First-principles data

MS-B86bl gives PtIrNiV (Pmmm, #47) a mean atomic volume of 13 A^3/atom.
HISS gives CrGeF6 (R-3, #148) a hole effective mass mh* harmonically averaged over directions of 4.446 mₑ and a maximum local spin moment of 3.410 Bohr magnetons.
rVV10 predicts that NbTiHfSe6 (R3, #146) has a DOS within ~0.4 eV of EF of 0.511 states/eV per atom, a G_VRH of 24.45 GPa, a polycrystalline Young's modulus (Hill) of 60.68 GPa, a maximum phonon frequency at Γ (simulation cell) of 260.8 cm-1, an excess enthalpy over a mechanical mixture of R-3 Hf2NbSe6 and R-3 Ti2NbSe6 of 5.711 meV/atom and a Poisson's ratio (Hill) of 0.241.
PBEsol predicts that In2LiAgSe4 (I-4, #82) (remark: doubtful) has an average electronic part of the relative permittivity of 7.844 and a static refractive index n(0) averaged over directions of 2.801.